According to HSE06-D3(BJ) on r2SCAN+rVV10 geometries, a bilayer of BiTeI (Te-Bi-I from the bottom) on BiTeI (I-Bi-Te from the bottom) in AcB AcB stacking (stacking sequence read from the bottom up, capital letters denote anions) (remark: not checked against measurements; sensitive to the layer spacing, which this method didn't relax) has an energy relative to the AcB CbA stacking of -52.61 meV per unit cell.

According to rev-vdW-DF2, a bilayer of BiTeBr (Te-Bi-Br from the bottom) on BiTeBr (Br-Bi-Te from the bottom) in AcB AcB stacking (stacking sequence read from the bottom up, capital letters denote anions) (remark: not checked against measurements; sensitive to the choice of valence shells) has an energy relative to the AcB CbA stacking of -22.42 meV per unit cell and an interlayer spacing d (between the facing atomic planes) of 3.040 angstrom.